Calculations on monoclinic Na2ScBiS4 (P2/m) with PBEsol yield a G_VRH of 30.51 GPa, a Young's modulus (Voigt–Reuss–Hill average) of 75.83 GPa, a ν_VRH of 0.243, a longitudinal wave velocity of the polycrystalline aggregate of 4.676 km s⁻¹ and an aggregate shear-wave velocity VS of 2.726 km s⁻¹. With r²SCAN, we obtain for tetragonal TaNi (P4/nmm) an electrical resistivity at 300 K of 15.5 μΩ-cm. With r2SCAN+rVV10+SOC, we obtain for orthorhombic AuAlS2 (Pccm) a cell volume per atom of 22.0 Å^3/atom. With r²SCAN, we obtain for monoclinic ZnHg5Se2Te4 (Cm) (under an applied pressure of 2 GPa) (remark: without LO-TO splitting) a maximum zone-center phonon frequency (no LO-TO splitting) of 182 1/cm. Calculations on orthorhombic Zr2AgAuZn2 (Amm2) with r2SCAN+SOC yield a density of states within about 0.4 eV of the Fermi energy of 0.560 states/eV per atom. With LDA, we obtain for monoclinic CdZn3SeTe2S (Pm) a cell volume per atom of 24.6 Å^3/atom. Calculations on rhombohedral BeZn4S3Te2 (R3m) ((10-10) biaxial strain, ε∥ = +2%, ε⊥ = 0) with PBEsol yield an E_strained − E_unstrained of 8.011 meV/atom and a mean in-plane stress (negative in compression) of 2.845 GPa. With LDA, we obtain for orthorhombic Sc3InO4Cl2Br2 (Fmm2) an E_mix (ref. Sc2O2ClBr and In2O2ClBr, both Pmm2) of 22.95 meV/atom.